Computed values

We ran DFT (r2SCAN) on Ti4ZrSe8 (space group R-3m) and found that its compression modulus is 56 GPa.
We ran r²SCAN shifted to the HSE06 gap on Zn8TeSe7 (space group F-43m) and found that its refractive index in the long-wavelength limit is 2.50, its optical permittivity ε_opt is 6.27, its optical constant n at 589 nm is 2.74, its direct absorption edge (α = 1 μm⁻¹) is 2.16 eV, its computed absorption onset energy minus bandgap is 0.03 eV and its direct absorption edge (α = 10 μm⁻¹) is 3.64 eV.